Computed values

Compound & Space group & Theory & Result \\
\hline
Al$_{3}$CrHf$_{2}$ & #194 & DFT-r2SCAN & electron occupation of the 5d subshell per hafnium atom 3.1; barycentre of the filled part of the Hf 5d band referenced to the Fermi energy -2.02 eV; electron occupation of the 3d subshell per chromium atom 5.0; barycentre of the filled part of the Cr 3d band referenced to the Fermi energy -2.29 eV; electron occupation of the 3p subshell per aluminum atom 2.4; barycentre of the filled part of the Al 3p band referenced to the Fermi energy -3.55 eV \\
As$_{8}$Te$_{3}$ & #166 & r2SCAN+rVV10 & ω$_{p}$ 1.47 eV; r.m.s. Fermi speed 5.43 ×10⁵ m/s; ρ·λ 131 ×10⁻¹⁶ Ω m²; lowest free-carrier plasma energy 1.26 eV; largest principal value of ω$_{p}$ 1.56 eV; ρλ product along the best axis 119 ×10⁻¹⁶ Ω m² \\
Na$_{2}$PaScSe$_{4}$ & #10 & DFT-r2SCAN & principal EFG component V$_{zz}$ at the Sc site -0.36 ×10²¹ V/m²; Sc quadrupolar asymmetry parameter η$_{Q}$ 0.48; size of the Sc NMR quadrupolar coupling C$_{Q}$ 1.90 MHz; Sc NQR frequency ν$_{NQR}$ (highest line) 0.397 MHz \\
GaPd$_{7}$ & #225 & DFT-r2SCAN & DOS at E$_{F}$ 1.35 per eV per atom \\
Au$_{6}$HfZn$_{6}$ & #191 & DFT-r2SCAN & enthalpy of formation -0.28 eV/atom \\
Bi$_{2}$Pd$_{9}$Sn & #123 & DFT-r2SCAN & palladium 4d density of states at the Fermi energy per eV per palladium atom 0.41; tin 5s density of states at the Fermi energy per eV per tin atom 0.033; tin 5p density of states at the Fermi energy per eV per tin atom 0.36; bismuth 6s density of states at the Fermi energy per eV per bismuth atom 0.044; bismuth 6p density of states at the Fermi energy per eV per bismuth atom 0.90 \\
Ag$_{2}$InZr & #99 & DFT-r2SCAN & ω$_{p}$ 4.86 eV; r.m.s. Fermi speed 5.58 ×10⁵ m/s; ρ·λ 12.5 ×10⁻¹⁶ Ω m²; lowest free-carrier plasma energy 4.80 eV; largest principal value of ω$_{p}$ 4.98 eV; ρλ product along the best axis 12.2 ×10⁻¹⁶ Ω m² \\
La$_{2}$Rh$_{2}$Zn & #127 & DFT-r2SCAN & ε″ (interband, 3 eV) 14; ε″ (interband, 5 eV) 8.3 \\